reaction SiH3CH3* → CH3* + SiH3* on Si-terminated IrSi(011) (axes b < a < c) precovered with 5.1 F per nm², supercell area of 1.57 nm² by r2SCAN+rVV10//rev-vdW-DF2 (remark: the same calculation in rev-vdW-DF2 missed its lab check on clean surfaces' barriers; it may split as it lands; the barrier may be too high, as the path starts above the reactants' lowest state; the surface itself rearranges; the layer rearranges into a higher form than its reference, and a lower one may exist) => energy barrier for the surface reaction from the adsorbed initial state 3.25 eV
m-ZrO2, O-site Se, charge +3, spin 1/2, on the O site with 3 Zr at a mean 2.09 Å, about C1 symmetry, nucleus: O with 4 Zr at 2.12 to 2.31 Å, 2.94 Å from the atom with the most spin by DD-PBE0 on HSE06 geometries (remark: this charge is never the stable one) => isotropic part of the ¹⁷O hyperfine tensor -6.27 MHz, A_dip(¹⁷O) (A∥ = A_iso + 2A_dip) -3.96 MHz, nuclear quadrupole coupling constant of ¹⁷O -0.70 MHz, net spin within the atom's Voronoi cell 0.027 electrons
C substituting for Si at the coincidence interface of Si-terminated CoSi2(111) with N-terminated wurtzite AlN(000-1), one solute atom per 1.10 nm², matched at 9:13 surface cells, rotated by 13.9°, AlN strained by 0.7% and 0.7% by r²SCAN (remark: this method missed its lab check; an idealized interface, with no sites tried inside the AlN; may depend strongly on the coverage; the conductor would break within itself first) => solute-induced change in the work of separation per solute atom in the Rice-Wang model, solute on the CoSi2 side after fracture (negative = embrittling) -0.04 eV, segregation-induced change in W_sep per unit area (solute staying on the CoSi2 fracture surface) -0.01 J/m^2
Ti(CH3)Cl3* dissociation to TiCl3* and CH3* on the Al-terminated Al3Ti(110) surface at a precoverage of 17.9 Ti nm⁻², supercell area of 1.4 nm² by rev-vdW-DF2 (remark: this method missed its lab check on clean surfaces' barriers; the saddle has no imaginary mode on a rigid slab; the surface itself rearranges; the clean surface was searched harder than the layer) => coverage-induced shift of the transition-state energy from its clean-surface value, both relative to the gas phase -4.46 eV